Simulation summary

HSE06@PBE run on alpha-lithium aluminium oxide(11-20), 8.5 Å thick film finished: ionization potential = 7.2 eV
DFT (PBEsol) run on Nb₂CP MAX phase, S-for-P substitution, site fraction 1/8 finished: density of states within about 0.4 eV of the Fermi level = 0.362 states/eV per atom
DFT (PBE) run on hafnium germanate(001) (space group I4₁/a), 7.9 Å thick film finished: surface energy = 0.9 J/m²
rev-vdW-DF2 run on InBNSb (space group P3m1) (remark: without LO-TO splitting) finished: top optical phonon = 824 cm⁻¹
DFT (PBEsol) run on VSb2 (space group I4/mcm), (101) surface, 10.5 Å film finished: mean distance to the nearest neighbour = 2.648 Å, distance between the film's outermost nuclei = 9.230 Å, shortest distance between two atoms = 2.474 Å
DFT-LDA run on WGeSi (space group I4mm), (100) surface, 8.2 Å film finished: work function = 4.8 eV
r2SCAN meta-GGA run on hcp copper(0001), 8.4 Å thick film finished: work function = 4.8 eV [observed: Cu (phase not stated): work function = 4.59 eV (one particular crystal face)]
DFT (PBEsol) run on TiNbO₄ (space group Pc) finished: density = 5.125 g/cm³, mean distance to the nearest neighbour = 1.983 Å, lattice constant a = 5.571 Å, lattice constant b = 4.723 Å, lattice constant c = 5.589 Å, β of the conventional cell = 115.6 °
DFT (PBE) run on Co₂PtPd(110) (space group Pmmm), 6.5 Å thick film finished: mean distance to the nearest neighbour = 2.585 Å, distance between the film's outermost nuclei = 4.412 Å, shortest distance between two atoms = 2.569 Å
HSE06 hybrid DFT run on rutile (titanium(IV) oxide), (100) face, 9.2 Å thick film finished: computed smallest direct gap = 3.968 eV [observed: bulk TiO2 (rutile, P42/mnm): smallest direct gap = 3.2 eV]
DFT (PBEsol) run on BiSeCl (space group Pnma), (001) surface, 7.5 Å film finished: ionization potential = 6.0 eV
LAK run on Hf₂CSn MAX phase, neutral Hf-site vacancy, 32-site supercell (remark: doubtful) finished: density of states within about 0.4 eV of the Fermi level = 0.280 states/eV per atom